At the a collision-limit estimate on CCSD(T)//PBE0-D3(BJ) with Lindemann falloff level, the gas-phase reaction Al(N(CH3)2)I2 → Al(N(CH3)2)I + I (remark: not checked against measurements) shows a common logarithm of an upper bound to k in s⁻¹ at 300 °C, N2 bath gas at 100 Pa of -14.2.

At the ωB97M-V//ωB97X-D3(BJ) level, dissociative ionization of gaseous MnH2 into MnH + H⁺ + 2 e⁻ by electron impact (remark: not checked against measurements; a ground state's spin is unsure) shows a thermochemical threshold at 0 K of 16.52 eV.

According to DFT (PBEsol), the band of the Si-Si stretch of SiH bonded to two Cl and Si (mixed with the motion of the slab's own bonds; symmetric Si-Cl stretch of Cl bonded to Si; one mode per cell) at the reacting site after the step SiH2Cl2(g) → SiHCl2* + H* (at the two atoms of one dimer (bare Si and bare Si)) on clean Si0.5Ge0.5(001)-2×1 (2.5 nm² surface cell) (remark: not checked against measurements; the product may have lower forms) has an IR intensity per cell with the field normal to the surface of 4.2 km/mol.

At the HSE06 hybrid DFT level, C on O's site in HfZrO4 (Pc) (polar orthorhombic phase, Hf and Zr in alternate (001) planes, charge +1, spin 1/2, on the O site with 2 Hf and 2 Zr at a mean 2.19 Å, about C1 symmetry, nucleus: O with 2 Zr at 2.04 to 2.18 Å and 1 Hf at 2.10 Å, 2.72 Å from the atom with the most spin) (remark: this charge is never the stable one) shows an oxygen-17 hyperfine interaction tensor eigenvalue closest to zero of -5.38 MHz, an intermediate-magnitude principal value of the ¹⁷O hyperfine tensor of -5.48 MHz, a ¹⁷O HFC principal value Aii (greatest in magnitude) of -20.4 MHz and a core correction A1c to the ¹⁷O Fermi-contact hyperfine coupling of 3.80 MHz.

According to rev-vdW-DF2, a 4-atom Au cluster on bare β-Si3N4(0001) (lowest form found, unreacted with the surface) (remark: the same calculation in r2SCAN+rVV10 missed its lab check; the surface is metastable, as it has a lower form; the flat form isn't level) has an energy per atom to break the cluster up completely into isolated adatoms on the surface of 0.59 eV, an energy to remove one atom from the cluster as an isolated adatom of 0.56 eV, an E_f/atom, referenced to the bulk metal of 0.31 eV, a per-atom atomization energy of the supported cluster, to free atoms and the bare surface of 3.06 eV and a binding energy relative to separate adsorbed clusters of 2 and 2 atoms (positive if bound) of 0.34 eV.

According to rev-vdW-DF2, CCN on MnP-type RhSi(011), Si-terminated, in the b < a < c axis setting has a net Bader charge of the adsorbate of -1.58 e, an adsorption-induced work function change at a coverage of one adsorbate per 1.58 nm² of 0.14 eV and an upper end of the adsorbate's harmonic vibrational spectrum of 1815 cm⁻¹.

At the ωB97M-V//ωB97X-D3(BJ) level, gaseous RuCl2(CO)3 (name: tricarbonyldichlororuthenium) shows an E(cation, optimized) − E(cation, neutral geometry) of -0.45 eV and an energy change of the anion on relaxation from the neutral geometry of -0.42 eV.

At the r2SCAN meta-GGA level, an O atom (bonded to 3 Ga; 3.17 Å from the defect) at interstitial H (charge +1; as a hydroxyl; nearest metals Ga at 2.4 Å, Ga at 2.6 Å, Ga at 2.6 Å, Ga at 3.1 Å and Ga at 3.4 Å) in amorphous Ga2O3 (remark: such values missed their lab check; a learned potential made the glass; includes a lasting rearrangement of the glass) shows a ¹⁷O quadrupole coupling C_Q (eQV_zz/h) of 5.06 MHz and a η (EFG) of 0.07.